Cl substituting for Ti at the (113) twin boundary in C54 TiSi2 (substituting on the most open Ti site, one solute atom per 0.72 nm², with a the shortest axis and c the longest) was studied in r²SCAN (remark: not checked against measurements; the solute relaxes over 1 Å off that site), where its energy of the segregated solute minus that of the solute on a substitutional site in bulk TiSi2 equals -2.61 eV.